When hexagonal P1 W1 in #187 (in the unit cell of NbP) is calculated with LDA+SOC, the average DOS within approximately ±0.2 eV of the Fermi level is 0.436 states/eV per atom and the average Fermi velocity is 6.056 10⁵ m/s.
We ran PET-MAD-S 1.6 (machine-learned potential) on Ag2HN in R3m and found that its volume is 13.2 Å³/atom.